{"compound": "Si4C3Sn", "space_group": "P3m1, trigonal", "method": "PET-MAD-S 1.6 (machine-learned potential)", "atomic volume [Å3/atom]": 13.8}
{"compound": "ZnSiN2 (zinc silicon nitride)", "space_group": "P3m1, trigonal", "system": "(11-20)-oriented surface, 13.8 Å thick", "method": "PBE", "electron affinity (EA) [eV]": 4.08}
{"compound": "Si6C4SnGe", "space_group": "P1, triclinic", "method": "MACE-MPA-0 (machine-learned potential)", "atomic volume [Å3/atom]": 14.0}
{"compound": "CsCl-type ScAl", "system": "zirconium on the scandium site, 1 out of 16", "method": "PET-OMat-S (machine-learned potential)", "substitutional energy [eV]": 0.27}